Calculated properties

a Pca2_1 Hf<sub>0.5</sub>Zr<sub>0.5</sub>O<sub>2</sub> (101) slab in vacuum (8 cation layers) (P<sub>s</sub> along c, interleaved Hf and Zr atomic layers, double-sided H<sub>2</sub>O adsorption, 2 per side per 37 Å² cell) was studied in PBEsol on r2SCAN+rVV10 geometries (remark: not checked against measurements; it may have no barrier to the lower form; sensitive to the arrangement of H; only metastable), where its vacuum level on the side the polarization points toward minus that on the opposite side equals -1.83 eV.

Within HSE06 on r2SCAN+rVV10 geometries, a Pca2_1 HfO<sub>2</sub> (101) slab in vacuum (8 cation layers) (polar axis along c, 1 HF adsorbed on each surface per 36 Å² cell) (remark: not checked against measurements; it may have no barrier to the lower form; sensitive to the arrangement of H; only metastable) is found to have a vacuum level on the side the polarization points toward minus that on the opposite side of -2.77 eV.

Within PBEsol on r2SCAN+rVV10 geometries, a Pca2_1 ZrO<sub>2</sub> (011) slab in vacuum (8 cation layers) (polar direction [001], 1×2 periodicity, adsorbed F⁻ (positive face) and F substituting for lattice O (negative face), each at 1 per 76 Å² cell) (remark: not checked against measurements; it may have no barrier to the lower form; only metastable) is found to have a vacuum level on the side the polarization points toward minus that on the opposite side of -0.09 eV.